Computed values

Calculations on tetragonal B₇NP₆ in I4̄m2 (-2.4% uniaxial strain along [001]) with GGA-PBEsol (remark: without LO-TO splitting) yield a highest optical phonon frequency at Γ of 870 cm⁻¹.